compound & case & method & remark & result \\
\hline
bare Si(100) p(2×2) surface with tilted dimers & surface Si atom (bonded to 3 Si, and to C and Al of the adsorbate; 0.4 Å below the adsorbate-free surface's top heavy atom) beside intact adsorbed AlHMe2, at a coverage of 0.85/nm² & r2SCAN on r2SCAN+rVV10 geometries & at best metastable, as a reacted form is lower & Bader effective charge of silicon in the ground state 0.28 e; net Bader charge of the core-ionized silicon atom, core-hole charge included -0.65 e \\
boron-doped SiGe (F-43m) with a dopant concentration of 2.2×10²⁰ atoms/cm³ (0.926% of the silicon replaced) & ordered alloy supercell, periodic charge-neutral doping, pristine r2SCAN lattice constants, SOC not included & r2SCAN & not checked against measurements & doped-to-undoped band velocity ratio at the Fermi surface, corrected for supercell band folding 1; Fermi-surface spectral weight of the unfolded band 99 %; B band character at E$_{F}$ 0.7 %; replaced-atom character of the undoped band at the Fermi surface 0.4 % \\
Ni(acac)2 adsorbed on bare NiSi(010), in the setting Pnma, whose b is the shortest axis & coverage 0.44 per nm², intact & r2SCAN+rVV10 & the thin slab distorts; the surface is metastable, as it has a lower form & Q$_{Bader}$(adsorbate), net -1.66 e; ΔΦ -0.88 eV \\
gas-phase bond fission of GaHBr$_{2}$ yielding GaBr$_{2}$ + H & - & B2GP-PLYP-D3(BJ)//ωB97X-D3(BJ) & not checked against measurements & bond cleavage energy at 0 K 3.09 eV \\
the gas-phase reaction Zr(OMe)4(C2H4) → Zr(OMe)4 + C2H4 & - & CCSD(T)//PBE0-D3(BJ) & not checked against measurements; a ligand is only loosely held & bond dissociation enthalpy at 298 K 11.3 kJ/mol \\
β-Si3N4(0001) with 6.0 OH and 6.0 NH per nm² & etch step (*N)2(*NH)SiF + HF(g) + H2O(g) → (*N)2SiF2···*NH2 + H2O(g) (HF adding across the Si-N back bond (to *NH), with H2O as the proton's relay), 1.50 nm² cell & r2SCAN+rVV10 & one edge is a state of the slab's back; the surface is metastable, as it has a lower form & E$_{HOMO}$ (slab, before reaction, vs. vacuum) -6.56 eV; position of the slab's lowest empty level prior to reaction, with the vacuum level set to zero -1.94 eV; highest occupied energy level of the slab relative to vacuum after the reaction step and removal of any gaseous product -6.41 eV \\
gas-phase dissociation PHMe2⁺ → PHMe + CH3⁺ & - & ωB97M-V//ωB97X-D3(BJ) & not checked against measurements & energy change on dissociation at 0 K 4.56 eV \\
loss of one H atom from adsorbed AlHF$_{2}$ to the Mo(110) surface, leaving AlF$_{2}$* and H* & - & harmonic transition-state theory on RPBE//rev-vdW-DF2 & - & log10 of the backward rate constant in site⁻¹ s⁻¹ at 300 °C and unit coverages 12.9; log10 of the probability of reaction per surface impingement from the gas at 300 °C 0.0 \\
gas-phase dissociation tBuNHNH2⁺ → NHtBu + NH2⁺ & parent molecule: tert-butylhydrazine & ωB97M-V//ωB97X-D3(BJ) & not checked against measurements & energy change on dissociation at 0 K 6.65 eV \\
reaction Ru(acac)2(CO)2* → Ru(acac)2(CO)* + CO* on Ru(0001) precovered with 7.5 H per nm² & 1.59 nm² cell, acac: acetylacetonate & RPBE//rev-vdW-DF2 & any barrier to entering the layer is left out & E$_{TS}$ relative to the gas-phase reactant 1.05 eV \\
WF$_{6}$ adsorbed on OH/H$_{2}$O-terminated GaN(0001), 3 OH and 1 H$_{2}$O per 4 top Ga atoms & molecular adsorption, coverage 0.95 nm⁻² & ωB97M-V//r2SCAN+rVV10 & not checked against measurements; the slab has an unscreened polarization field; the surface is metastable, as it has a lower form; a bond of the surface opens & binding energy to the surface (negative if bound) -1.61 eV \\
P21/c monoclinic Hf$_{0.5}$Zr$_{0.5}$O$_{2}$ with cation-site La (3.12%) and anion-site F (1.56%) & unstressed, disorder represented by a single Zr$_{16}$Hf$_{15}$LaO$_{63}$F quasirandom cell & r2SCAN+rVV10 & not checked against measurements & Hill average of the bulk modulus, K$_{H}$ 171 GPa; shear modulus (Voigt–Reuss–Hill average) 94 GPa \\